Calculations on MgIn$_{3}$ (No. 123) (initial symmetry P4/mmm) with DFT-PBE yield an electronic density of states near the Fermi level (within about 0.2 eV) of 0.468 states/eV per atom, a Hill-averaged shear modulus G$_{H}$ of 10.28 GPa, a modulus of elasticity (Hill average) of 28.16 GPa, an elastic constant C$_{11}$ of 53.27 GPa, an elastic constant C$_{12}$ of 25.54 GPa and an elastic constant C$_{13}$ of 28.64 GPa.
Calculations on CrGa$_{4}$ (No. 12) (+1% biaxial strain parallel to (001)) with DFT (LDA) yield a magnetic moment per atom of 0.00 μ_B/atom.